Computed values

FeCo5Pt6 (space group Cmmm), +3% biaxial strain in the (001) plane, other dimensions held
functional: MACE-MPA-0 (machine-learned potential)
strain energy Es: 36.97 meV per atom
mean in-plane stress (negative in compression): 13.49 GPa

ordered Al₀.₇₅In₀.₂₅P (space group #215), +0.5% uniaxial strain along [001]
functional: PET-OMAD-S (machine-learned potential)
strain energy Es: 0.126 meV per atom
tension-positive uniaxial stress: 0.358 GPa

Mg3Cd2O5 (space group Immm), +2% biaxial strain in the (001) plane
functional: MACE-MPA-0+D3(BJ) (machine-learned potential)
strain energy Es: 6.928 meV per atom
mean in-plane stress (negative in compression): 4.953 GPa

SnF4 (space group I4/mmm), +0.8% biaxial strain in the (001) plane
functional: PET-OMAD-S+D3(BJ) (machine-learned potential)
strain energy Es: 1.464 meV per atom
mean in-plane stress (negative in compression): 2.172 GPa

Mg₇SiN₆ (space group #72), +0.8% biaxial strain in the (001) plane
functional: PBE
strain energy Es: 1.072 meV per atom
mean in-plane stress (negative in compression): 1.922 GPa

Li2Si (space group R-3m), -1% uniaxial strain along [0001]
functional: MACE-MPA-0 (machine-learned potential)
strain energy Es: 0.557 meV per atom
tension-positive uniaxial stress: -1.052 GPa

indium monoselenide (space group #140), -1% uniaxial strain along [001]
functional: rev-vdW-DF2
strain energy Es: 0.551 meV per atom
tension-positive uniaxial stress: -0.623 GPa

Al₂NP (space group #160), +1% uniaxial strain along [11-20], other dimensions held
functional: PBE+D3(BJ)
strain energy Es: 0.798 meV per atom
tension-positive uniaxial stress: 1.851 GPa

WMoS4, sheet, -1.5% biaxial strain in its plane
functional: Stillinger-Weber (force field)
strain energy Es: 5.954 meV per atom
avg. in-plane σ2D (tension > 0): -2.347 N/m

α-strontium manganite (space group #194), +0.8% uniaxial strain along [1-100]
functional: CHGNet 0.3.0 (machine-learned potential)
remark: not the ground state
strain energy Es: 0.285 meV per atom
tension-positive uniaxial stress: 0.958 GPa

RbBr (space group Pm-3m), -1% biaxial strain in the (001) plane
functional: PET-OMat-S+D3(BJ) (machine-learned potential)
strain energy Es: 0.892 meV per atom
mean in-plane stress (negative in compression): -0.418 GPa

Bi4Se3Te3 (space group Pm), +1% biaxial strain in the (001) plane
functional: PBE+D3(BJ)
strain energy Es: 1.177 meV per atom
mean in-plane stress (negative in compression): 0.612 GPa

Sn3SiC4 (space group P-43m), +2.4% biaxial strain in the (001) plane, other dimensions held
functional: optB86b-vdW
strain energy Es: 16.82 meV per atom
mean in-plane stress (negative in compression): 7.331 GPa

ordered Cd₀.₅Zn₀.₅In₂O₄ (space group #216), +2% biaxial strain in the (110) plane, other dimensions held
functional: PBEsol
strain energy Es: 9.127 meV per atom
mean in-plane stress (negative in compression): 6.005 GPa

VTiGe₄ (space group #22), -2.4% biaxial strain in the (001) plane, other dimensions held
functional: PET-OMAD-S (machine-learned potential)
strain energy Es: 15.86 meV per atom
mean in-plane stress (negative in compression): -7.633 GPa

pyrochlore Sb₂Pb₂O₇, +2% uniaxial strain along [110]
functional: PBE
strain energy Es: 0.328 meV per atom
tension-positive uniaxial stress: 3.364 GPa

In₂PBr (space group #31), +3% uniaxial strain along [100]
functional: PBE+D3(BJ)
strain energy Es: 3.993 meV per atom
tension-positive uniaxial stress: 1.395 GPa

Ga₂NP (space group #156), +2.4% uniaxial strain along [0001]
functional: PET-MAD-S 1.6 (machine-learned potential)
strain energy Es: 6.419 meV per atom
tension-positive uniaxial stress: 5.360 GPa

hexagonal lanthana (space group #164), +1.5% uniaxial strain along [1-100], other dimensions held
functional: PBEsol
strain energy Es: 2.131 meV per atom
tension-positive uniaxial stress: 3.122 GPa

rhombohedral SbI3 (space group R-3), +3% biaxial strain in the (0001) plane
functional: PBE+D3
strain energy Es: 7.267 meV per atom
mean in-plane stress (negative in compression): 0.902 GPa

B1 titanium carbide, +1.5% biaxial strain in the (001) plane, other dimensions held
functional: GFN1-xTB (tight binding)
strain energy Es: 8.496 meV per atom
mean in-plane stress (negative in compression): 8.715 GPa

ordered Hg₀.₅Zn₀.₅Te (space group #160), +3.6% biaxial strain in the (11-20) plane, other dimensions held
functional: MACE-MPA-0 (machine-learned potential)
strain energy Es: 22.60 meV per atom
mean in-plane stress (negative in compression): 2.795 GPa

SnZnTi₄N₂ (space group #187), +1% biaxial strain in the (0001) plane, other dimensions held
functional: PET-OMAD-S (machine-learned potential)
strain energy Es: 2.745 meV per atom
mean in-plane stress (negative in compression): 3.200 GPa

CdAu₄La₂Ge (space group #166), +2.4% biaxial strain in the (10-10) plane, other dimensions held
functional: PBEsol
strain energy Es: 12.79 meV per atom
mean in-plane stress (negative in compression): 3.747 GPa

NiAs-type titanium arsenide, -0.8% biaxial strain in the (0001) plane
functional: PET-MAD-S 1.6 (machine-learned potential)
strain energy Es: 1.263 meV per atom
mean in-plane stress (negative in compression): -1.332 GPa

MgSr₂BaGe₂O₈ (space group #164), -4.5% biaxial strain in the (0001) plane
functional: rigid-ion Morse (force field)
strain energy Es: 38.41 meV per atom
mean in-plane stress (negative in compression): -10.44 GPa

Ba3SrZr2O8 (space group Amm2), -1.5% uniaxial strain along [001]
functional: PBEsol
strain energy Es: 2.240 meV per atom
tension-positive uniaxial stress: -2.786 GPa

SnGe2N4 (space group Imma), +2% biaxial strain in the (001) plane
functional: PET-OMAD-S (machine-learned potential)
strain energy Es: 9.109 meV per atom
mean in-plane stress (negative in compression): 6.487 GPa

LaKSiS₄ (space group #11), -1.2% biaxial strain in the (001) plane
functional: PET-OMat-S (machine-learned potential)
strain energy Es: 1.417 meV per atom
mean in-plane stress (negative in compression): -0.716 GPa

tetragonal tin monoxide, -2.4% biaxial strain in the (001) plane
functional: PBE+D3(BJ)
remark: doubtful
strain energy Es: 11.64 meV per atom

ordered W₀.₈₇₅Mo₀.₁₂₅ (space group #12), +0.8% uniaxial strain along [010]
functional: EAM (force field)
strain energy Es: 1.237 meV per atom
tension-positive uniaxial stress: 3.135 GPa

dicalcium silicate (space group #14), -1.5% uniaxial strain along [100]
functional: MACE-MPA-0+D3(BJ) (machine-learned potential)
strain energy Es: 1.085 meV per atom
tension-positive uniaxial stress: -1.683 GPa